Calculated properties

1. F_O in amorphous In-Ga-Zn-O (In:Ga:Zn = 4:1:1), mean over sites, Fermi level at the conduction band minimum, against ½F2 and ½O2: HSE06 (relaxed in HSE06) (remark: a learned potential made the glass; not checked against measurements; some sites trap no further electrons) defect formation energy, q = +1 -1.28 eV
2. gaseous SiCl2(OEt), name: dichloro(ethoxo)silicon: r2SCAN-D4//ωB97X-D3(BJ) (remark: not checked against measurements) VIE 8.48 eV, adiabatic ionization potential 7.25 eV, VEA 1.12 eV, adiabatic electron affinity (AEA) 2.32 eV, anion VDE 3.26 eV
3. 4H-SiC(0001) surface with each topmost Si atom terminated by one H atom, etch step (*C)3SiH + HF(g) → (*C)2SiHF + *CH (HF breaking the Si-C back bond), 0.98 nm² cell: transition-state theory on HSE06-D3(BJ)//r2SCAN+rVV10 (remark: r2SCAN+rVV10 missed its lab check on barriers; on the hexagonally stacked one of this polytype's two terraces) log10 of the reaction rate per free site in s⁻¹ from the gas phase at 1 Torr and 25 °C -34.4, log10 of the reaction rate per free site in s⁻¹ from the gas phase at 1 Torr and 250 °C -18.5, log10 of the reaction rate per free site in s⁻¹ from the gas phase at 1 Torr and 600 °C -9.9, log10 of the elementary-step rate constant in s⁻¹ from the adsorbed state at T = 25 °C -28.6
4. diamond-cubic germanium, Si_i, charge +2, no free-carrier scattering: PBEsol (partly with r2SCAN force constants) + T-matrix and Boltzmann transport (remark: the same calculation in r2SCAN missed its lab check on dopants that give free carriers; from a small supercell, whose images affect the defect strongly; the host's gap nearly or wholly closes in this functional) phononic thermal conductivity at 300 K with 1 × 10¹⁷ defects per cubic centimeter 49.9 W m-1 K-1, lattice thermal conductivity (LTC) with 1 × 10^18 defects/cm^3 at T = 300 K 49.6 W m-1 K-1, 300 K lattice thermal conductivity at a defect density of 1E19 cm-3 47.2 W m-1 K-1, lattice thermal conductivity at 300 K for a defect concentration of 1 × 10²⁰ cm⁻³ 36.6 W m-1 K-1, 300 K lattice thermal conductivity at a defect density of 1E21 cm-3 20.8 W m-1 K-1
5. zinc-blende GaP (F-43m), F on P's site, charge +2, F relaxed off the site, no free-carrier scattering, 1e20 defects/cm³: HSE06 (partly with r2SCAN force constants) + T-matrix and Boltzmann transport (remark: the same calculation in r2SCAN missed its lab check on dopants that give free carriers) lattice thermal conductivity at 300 K with defect scattering from the mass difference only 110 W m-1 K-1
6. gas-phase dissociative ionization e⁻ + MgMe → Mg⁺ + CH3 + 2 e⁻: ωB97M-V//ωB97X-D3(BJ) (remark: not checked against measurements) thermochemical threshold E_th(0 K) 8.61 eV
7. one Cr atom on a perfect, vacancy-free 1H-MoS2 ML sheet (freestanding): HSE06+rVV10 on r2SCAN+rVV10 geometries (remark: the same calculation in r2SCAN+rVV10 missed its lab check) E_b at the lowest-energy site, relative to the free atom (positive = bound) 1.21 eV, E_TS − E_free atom for penetration through the sheet 2.40 eV
8. gaseous MoO2(tBu-amd)2, tBu-amd: N,N'-di-tert-butylacetamidinato: PBE0-D3(BJ) Mo-O bond length (central atom to ligand) 1.684 Å, shortest Mo-N distance, centre to ligand 2.115 Å, maximum centre–ligand Mo–N bond distance 2.303 Å, q_IAO of the central Mo 1.70 e, net Bader charge on the Mo center 2.64 e
9. perovskite phase of BaTiO3, (001) film at -2% biaxial strain, space group P4mm, pseudocubic axes a ≤ b: PBEsol on r2SCAN+rVV10 geometries (remark: not checked against measurements) average barium Born charge along a 2.75 e, average Z*_bb(Ba) 2.75 e, avg. Ba Born effective charge (BEC, cc component) 2.89 e, average titanium Born charge along a 6.97 e, average Z*_bb(Ti) 6.97 e, avg. Ti Born effective charge (BEC, cc component) 5.17 e
10. gas-phase reaction MoH6 + NH3 → MoH5(NH2) + H2: ωB97M(2)//PBE0-D3(BJ) (remark: not checked against measurements; the reactants first form a complex; the barrier from the reactants' complex may be much higher) enthalpy of activation, ΔH‡, at T = 298 K for a single step, with separated reactants as the zero of enthalpy -29.8 kJ mol⁻¹
11. an adatom of S on free-standing monolayer h-BN: DFT-HSE06 (remark: not checked against measurements) binding energy of the free neutral atom to the sheet (positive if bound) 0.56 eV
12. amorphous HfO2 with 6.7×10¹⁴ OH/cm², reaction O-H* + HfCl4 → O-HfCl3* + HCl at a full inhibitor layer of butylphosphonic acid (bound by BuPO3H2 + OH* → PC4H10O3* + H2O; 3.3 per nm²), 1.19 nm² cell, gas at 10 Pa: transition-state theory on r2SCAN+rVV10 (remark: not checked against measurements; one patch of a glass that a learned potential made; the top may be a constrained point on the way into the layer; with estimated vibrations) base-10 logarithm of the per-site net rate in s⁻¹ at 150 °C, assuming no competing reactions 1.5, base-10 logarithm of the per-site net rate in s⁻¹ at 250 °C, assuming no competing reactions 2.1, base-10 logarithm of the per-site net rate in s⁻¹ at 350 °C, assuming no competing reactions 1.6